Calculated properties

Task: estimate the HSEsol result for $\mathrm{Li_{Cu}}$ in zirconium copper telluride (Zr$_2$CuTe$_4$) (I4$_1$/amd, no. 141) (site fraction 1/4).
Answer: density of states N(E) averaged over approximately E$_F$ ± 0.4 eV 0.408 states/eV per atom

Task: estimate the DFT-r2SCAN result for $\mathrm{Hf_{Ta}}$ (site 3 of 4) in tantalum tungsten aluminum carbide (Ta$_2$WAlC$_2$) (P3m1, no. 156) (site fraction 1/16) (remark: doubtful: the cells may differ in a second way, such as a distortion that only some of them made, so their differences needn't come from the stated change).
Answer: ΔE$_{sub}$ -0.81 eV

Task: estimate the EAM (force field) result for Ag4Au2Cu (Immm) (remark: doubtful: the cell and its end members may not have kept one structure).
Answer: energy relative to the composition-weighted average of Ag$_6$Cu and Au$_6$Cu in their Immm forms 5.395 meV per atom

Q: What does rev-vdW-DF2 give for $\mathrm{Ir_{Sn}}$ in strontium tin oxide (Sr$_2$SnO$_4$) (Cmce, no. 64) (site fraction 1/4)?
A: The total spin magnetic moment of the cell is 1 μ_B and the maximum local spin moment is 0.603 μ_B.

Q: What does DFT-r2SCAN give for the (001) surface of AuCuIn (I4/mmm) (13.6 Å film)?
A: The density of states N(E) averaged over approximately E$_F$ ± 0.2 eV is 0.322 states/eV per atom.

Task: estimate the PBEsol+DMFT result for $\mathrm{Sn_{Al}}$ in cobalt aluminum silicide (Co$_3$Al$_2$Si) (P4/mmm, no. 123) (site fraction 1/8).
Answer: max. long-lived d moment (PM state) 0.295 μ_B and largest equal-time local magnetic moment of any d shell 1.329 μ_B

Task: estimate the DFT-HSE06 result for $\mathrm{V_{Au}}^{×}$ in Nb$_6$RhAu intermetallic (Pm$\bar{3}$, no. 200) (32-atom host supercell).
Answer: density of states N(E) averaged over approximately E$_F$ ± 0.4 eV 0.728 states/eV per atom

Q: What does r2SCAN+rVV10 give for Ni$_5$PdAgBi intermetallic (Amm2, no. 38)?
A: The volume per atom is 13.3 Å^3/atom.

Task: estimate the DFT (LDA) result for the (100) face of ScNiSn intermetallic (Pnma, no. 62) (9.9 Å slab).
Answer: workfunction 4.28 eV

Q: What does rVV10 give for a sheet of Sb2SeTe2 (P21/m) (1 layer)?
A: The IP is 5.38 eV.

Task: estimate the optB86b-vdW result for B1 InP.
Answer: density of states N(E) averaged over approximately E$_F$ ± 0.4 eV 0.523 states/eV per atom

Q: What does DFT-HSE06 give for $\mathrm{Si_{Al}}$ in GaAlB$_2$As$_4$ (Amm2, no. 38) (site fraction 1/4) (remark: doubtful: it includes the strain energy of another functional's geometry)?
A: The ΔE$_{sub}$ is 1.83 eV.

Task: estimate the DFT-PBEsol result for Ag$_2$SbTe$_2$Se (Cmc2$_1$, no. 36).
Answer: density of states N(E) averaged over approximately E$_F$ ± 0.4 eV 0.599 states/eV per atom

Q: What does MACE-MPA-0 (machine-learned potential) give for lanthanum aluminum oxide (La$_4$Al$_3$O$_{10}$) (I4/mmm, no. 139)?
A: The Hill shear modulus is 99.58 GPa, the Young's modulus (Voigt–Reuss–Hill average) is 249.7 GPa, the elastic tensor component C$_{11}$ is 274.1 GPa, the elastic tensor component C$_{12}$ is 113.5 GPa, the elastic tensor component C$_{13}$ is 120.8 GPa and the elastic tensor component C$_{33}$ is 261.6 GPa.

Q: What does DFT-HSE06 give for the (100) face of lanthanum aluminum oxide (La$_3$AlO) (Cmcm, no. 63) (3.8 Å slab) (remark: doubtful: it includes the strain energy of another functional's geometry)?
A: The surface formation energy is 0.71 J m⁻².

Task: estimate the PET-OMAD-S (machine-learned potential) result for Ag2SnSe2Te (Cmc21).
Answer: volume per atom 28.7 Å^3/atom

Q: What does DFT-r2SCAN give for KRb2SnPbCl8 (P-1)?
A: The mean Sn–neighbor distance (6 nearest neighbors) is 2.646 Å.

Q: What does r2SCAN+rVV10 give for barium magnesium aluminum arsenide (Ba$_2$MgAl$_2$As$_4$) (C2/m, no. 12)?
A: The hole effective mass (harmonic mean over directions) is 0.490 m_e.

Task: estimate the PET-OMat-S (machine-learned potential) result for BeZnSi2P4 (Ama2).
Answer: heat of formation -0.29 eV atom⁻¹

Q: What does BEEF-vdW give for the (11$\bar{2}$0) face of Pt$_2$AgCu$_4$ intermetallic (R3m, no. 160) (5.4 Å slab) (remark: doubtful: it includes the strain energy of another functional's geometry)?
A: The surface formation energy is 1.48 J m⁻².

Task: estimate the SevenNet-0 (machine-learned potential) result for barium strontium calcium oxide (Ba$_2$SrCaO$_4$) (P4/mmm, no. 123).
Answer: Hill shear modulus 37.55 GPa, Young's modulus (Voigt–Reuss–Hill average) 96.63 GPa, maximum zone-centre vibrational frequency of the computational cell 282.1 cm^-1, Poisson's ratio (Hill) 0.287, longitudinal wave speed c$_L$ in a polycrystal 5.010 km/s and transverse acoustic velocity v$_T$ in polycrystalline form 2.739 km/s

Task: estimate the HISS result for $\mathrm{Pb_{Li}}$ in rubidium lithium molybdenum oxide (RbLiMoO$_4$) (Cc, no. 9) (site fraction 1/4).
Answer: calculated largest energy gap near the Fermi level 2.882 eV, calculated gap between the highest occupied and lowest unoccupied levels 2.369 eV, total spin magnetic moment of the cell 1 μ_B and maximum local spin moment 0.504 μ_B

Task: estimate the DFT-PBEsol result for $\mathrm{Ta_{Nb}}$ in strontium aluminum niobium oxide (SrAlNbO$_5$) (C2/c, no. 15) (site fraction 1/4).
Answer: ΔE$_{sub}$ -0.75 eV

Q: What does rev-vdW-DF2 give for barium cadmium bismuth fluoride (BaCdBiF) (P4/nmm, no. 129) (remark: doubtful: it includes the strain energy of another functional's geometry)?
A: The heat of formation is -1.76 eV atom⁻¹.